Compound	Symmetry	Case	Functional	Remark	Result
CuPd3Sb4Sr2	P-4m2	point defect Bi_Sb (site 3 of 3), 1 out of 16	r2SCAN	-	DOS near EF (about ±0.4 eV) 0.380 states/eV per atom
Hf4N6TiZr	P3	-	HSE06	-	DOS near EF (about ±0.4 eV) 0.218 states/eV per atom
RhNi3Se8	P-3m1	-	LDA	-	DOS near EF (about ±0.4 eV) 0.436 states/eV per atom
AgIn5Y3	P31m	-	r2SCAN+SOC	-	DOS near EF (about ±0.4 eV) 0.421 states/eV per atom
Ta12V	R-3m	point defect Va_Ta⁰ (16-fold site), 52-site supercell	r2SCAN	-	DOS near EF (about ±0.4 eV) 0.948 states/eV per atom
C2N5Nb4Ta3	P3m1	point defect Si_C (site 1 of 2), 25% Si doping	r2SCAN+SOC	-	DOS near EF (about ±0.4 eV) 0.359 states/eV per atom
Cs2UBr6 (dicesium uranium hexabromide)	Fm-3m	-	MS-PBEl	doubtful	DOS near EF (about ±0.4 eV) 0.902 states/eV per atom; spin polarization near EF 99.82 %
Nb5Ta2	I4/mmm	point defect Va_Ta⁰, 35-site supercell	r2SCAN+SOC	-	DOS near EF (about ±0.4 eV) 1.298 states/eV per atom
Al2C4Ta5W	P-3m1	-	PBEsol	-	DOS near EF (about ±0.4 eV) 0.310 states/eV per atom
CuLaPdSn2	Cmme	-	HSE06	-	DOS near EF (about ±0.4 eV) 0.353 states/eV per atom
Ge3Sc5	P6_3/mcm	point defect Zr_Sc (8-fold site), 1 out of 20	HSE06	-	DOS near EF (about ±0.4 eV) 0.441 states/eV per atom
A15 SnTa3	-	point defect Zn_Ta, 1 out of 24	PBEsol	-	DOS near EF (about ±0.4 eV) 0.817 states/eV per atom
Ti2S3	P-31c	neutral Ti vacancy (site 2 of 3), 40-atom cell	HSE06	-	DOS near EF (about ±0.4 eV) 0.361 states/eV per atom
In2Pt	Fm-3m	point defect Ga_In, 1 out of 16	HSE03	-	DOS near EF (about ±0.4 eV) 0.377 states/eV per atom
HfGe2 (hafnium digermanide)	C2/c	-	PBEsol	-	DOS near EF (about ±0.4 eV) 0.285 states/eV per atom
Ga4IrZn	I4/mcm	-	vdW-DF	-	DOS near EF (about ±0.4 eV) 0.422 states/eV per atom